Simulation summary

r²SCAN predicts that monoclinic K2BiF8 (C2/m) has an E_hull of 76 meV atom⁻¹, a cohesive energy of 3.26 eV per atom, a crystallographic density Dx of 3.63 g/cc and a DFT+SOC formation energy of -2.210 eV per atom.
r2SCAN+rVV10 predicts that AgSeS2O8 (C2/m) has an effective hole mass 2° away from the [101] direction of 1.1 m0, a hole mass along the b-axis of 7.2 m0 and an effective hole mass 9° away from the [10−1] direction of 8.6 m0.
r²SCAN predicts that Sc5Ir4Pt (P4/mmm) has a bare Drude plasma energy of 4.88 eV, a lowest principal unscreened plasma frequency of 3.42 eV, an energy of the lowest plasmon mode of 12.63 eV, a −Re(ε)/Im(ε) at a wavelength of 633 nm of 0.74, a solar absorptance αs (opaque) of 36 % and a visible light transmittance of a 10 nm film of 42 %.
r²SCAN predicts that LaPS (Pnma) has a DOS at the Fermi level of 0.005 per eV per atom.
r²SCAN predicts that HfZr2Sn4Sb2 (C2) has a bare Drude plasma energy of 3.87 eV, a lowest principal unscreened plasma frequency of 3.80 eV, an energy of the lowest plasmon mode of 15.93 eV, a solar absorptance αs (opaque) of 39 %, a visible light transmittance of a 10 nm film of 14 % and an energy width ΔE of the hyperbolic window of 0.00 eV.
r2SCAN+rVV10 gives monoclinic AgOCN (P2_1/m) an elastic modulus c46 of 4.8 GPa.
r²SCAN gives orthorhombic Ba3MgAg (Cmcm) a dNN(Ba–Mg) of 3.59 Å and a dNN(Ba–Ag) of 3.60 Å.
r²SCAN gives LaY2Ag6 (P6/mmm) a R at λ = 450 nm of 48 %, a R at λ = 550 nm of 64 %, a R at λ = 633 nm of 72 % and a R at λ = 650 nm of 74 %.
r2SCAN+U gives In2GaVO6 (R3) a K0 of 191 GPa.
r²SCAN predicts that Ca4GeBi (C2/c) has a dNN(Ca–Ge) of 3.04 Å and a dNN(Ca–Bi) of 3.30 Å.
r2SCAN+rVV10 gives monoclinic Ba3Sn2P4 (C2/c) an electron DOS effective mass of 0.47 m0, an effective conduction band density of states (300 K) of 8e+18 cm⁻³, an energy separation to the next conduction band of 1.27 eV, an effective hole mass of 0.34 m0, an effective hole mass for density of states calculations of 0.61 m0 and an effective density of states in the valence band at room temperature of 1.2e+19 cm⁻³.
r2SCAN+rVV10 predicts that orthorhombic RbCaGaTe3 (Cmcm) has a size of the Ca NMR quadrupolar coupling CQ of 1.22 MHz, a highest zero-field quadrupole resonance frequency of the Ca nuclei of 0.258 MHz, a main component Vzz of the EFG tensor at Ga of -6.94 ×10²¹ V/m², an EFG asymmetry parameter η at the Ga site of 0.53, a size of the Ga NMR quadrupolar coupling CQ of 28.7 MHz and a highest zero-field quadrupole resonance frequency of the Ga nuclei of 15.0 MHz.
r2SCAN+rVV10 gives Rb2KNaBr4 (P2/m) an atomic volume of 35.0 Å^3/atom.
r²SCAN gives monoclinic Mg2In5 (C2/c) an average partial charge on magnesium by Bader partitioning of 1.39 e and an average partial charge on indium by Bader partitioning of -0.56 e.
r²SCAN predicts that orthorhombic KCoNp2S4 (Cmcm) has an average electron effective mass of 1.00 m0.
r²SCAN predicts that tetragonal YGa6 (P4/nbm) has an ε′(633 nm) of -1.5 and an Im(ε) at 633 nm of 37.
r2SCAN+rVV10 predicts that KCuPaSe3 (Cmcm) has an average partial charge on potassium by Bader partitioning of 0.82 e, an average partial charge on copper by Bader partitioning of 0.31 e, an average partial charge on protactinium by Bader partitioning of 2.07 e and an average partial charge on selenium by Bader partitioning of -1.07 e.
r²SCAN predicts that rhombohedral Ta2NiAl3 (R-3m) has a size of the Ni NMR quadrupolar coupling CQ of 0.188 MHz, a highest zero-field quadrupole resonance frequency of the Ni nuclei of 0.094 MHz, a main component Vzz of the EFG tensor at Al of -0.96 ×10²¹ V/m², an EFG asymmetry parameter η at the Al site of 0.06, a size of the Al NMR quadrupolar coupling CQ of 3.40 MHz and a highest zero-field quadrupole resonance frequency of the Al nuclei of 1.02 MHz.
r2SCAN+rVV10 predicts that triclinic C30H28N6NiO4S2 (P-1) has a main component Vzz of the EFG tensor at Ni of -17.0 ×10²¹ V/m², an EFG asymmetry parameter η at the Ni site of 0.50, a size of the Ni NMR quadrupolar coupling CQ of 66.6 MHz, a highest zero-field quadrupole resonance frequency of the Ni nuclei of 34.6 MHz, a main component Vzz of the EFG tensor at S of 18.4 ×10²¹ V/m² and an EFG asymmetry parameter η at the S site of 0.37.
r2SCAN+U gives triclinic LiNp4O12 (P-1) a net μ_spin (SOC) of 0.91 μB per formula unit.
r²SCAN predicts that orthorhombic ZrNi5B2 (Immm) has an interband ε2 at 0.5 eV of 70, an interband ε2 at 0.75 eV of 66, an interband ε2 at 1 eV of 62, an interband ε2 at 1.25 eV of 40, an interband ε2 at 1.5 eV of 35 and an interband ε2 at 2 eV of 26.
r²SCAN gives orthorhombic Na3Ca2SbO6 (Fddd) a me* along a of 0.42 m0, an effective electron mass in the c direction of 0.45 m0 and a me* along b of 0.46 m0.
r2SCAN shifted to the HSE06 gap predicts that monoclinic LiAgPu2Se4 (P2/m) has a refractive index at 589 nm nearly parallel to a* of 2.73, a real part of the refractive index for E ∥ b at 589 nm of 3.31 and a n at 589 nm along the indicatrix axis 3° from the crystallographic c axis of 3.36.
r²SCAN gives hexagonal LaYIn (P6_3/mmc) a dNN(Y–In) of 3.19 Å and a smallest lanthanum–lanthanum separation d_min of 3.47 Å.